Calculated properties

## hexagonal yttrium gallium antimonide Y6GaSb2 [P-62m], (10-10) surface plane, slab thickness = 21.2 Å
SG4 results
electronic DOS in a window of about ±0.2 eV centered on the Fermi energy: 1.395 states/eV per atom

## hexagonal La-Rh-Sn compound LaRhSn [P-62m], (10-10) surface plane, slab thickness = 6.4 Å
PBEsol results
electronic DOS in a window of about ±0.2 eV centered on the Fermi energy: 0.707 states/eV per atom

## Ti-Ru-Rh-Zn compound TiRuRhZn, (110) thin film, roughly 8 Å in thickness, outermost Rh sites occupied by Ni
HSE06 results
remark: doubtful
electronic DOS in a window of about ±0.2 eV centered on the Fermi energy: 0.452 states/eV per atom

## Ta2WO6 [P42/mnm], (001) surface, 8.5 Å film
PBEsol results
electronic DOS in a window of about ±0.2 eV centered on the Fermi energy: 0.625 states/eV per atom

## orthorhombic Ta-W-Mo compound TaW2Mo [Immm]
r²SCAN results
electronic DOS in a window of about ±0.2 eV centered on the Fermi energy: 0.385 states/eV per atom
avg. Fermi velocity vF: 7.825 10⁵ m/s

## rhombohedral yttrium hafnium nitride YHfN2 [R-3m]
optB88-vdW results
electronic DOS in a window of about ±0.2 eV centered on the Fermi energy: 0.219 states/eV per atom
avg. Fermi velocity vF: 8.885 10⁵ m/s

## orthorhombic Y-Au-Sn compound Y6Au5Sn [Cmmm], (010) surface plane, slab thickness = 15.2 Å
HSE06 results
electronic DOS in a window of about ±0.2 eV centered on the Fermi energy: 0.450 states/eV per atom

## tetragonal Ti-Ni-Cu compound TiNi2Cu [P4/mmm], (110) surface plane, slab thickness = 6.4 Å
vdW-DF3-opt1 results
electronic DOS in a window of about ±0.2 eV centered on the Fermi energy: 0.481 states/eV per atom